HSE06 run on lanthanum impurity on the Ti site at the C49 TiSi2(010)/Si0.5Ge0.5(001) interface, at a coverage of 1.62 × 10¹⁴ atoms cm⁻² (remark: a lone dopant may differ; an idealized interface; the same calculation in r2SCAN failed its lab check) finished: n-type Schottky barrier Φ_Bn = 0.47 eV, SBH for holes = 0.46 eV
r²SCAN with HSE06 band edges run on Nb3Pb on 3C-SiC(110) (remark: this method failed its lab check) finished: n-type SBH = 0.18 eV, p-type SBH = 2.05 eV